{"compound": "Mg2 Sr1 Zn9", "space_group": "C2/m", "system": "neutral He interstitial defect, calculated in a cell of 36 atoms", "method": "HSE03", "average DOS within approximately ±0.4 eV of the Fermi level [states/eV per atom]": 0.260}
{"compound": "Hf5NbRu6", "space_group": "Immm", "method": "r2SCAN+SOC", "average DOS within approximately ±0.4 eV of the Fermi level [states/eV per atom]": 0.485}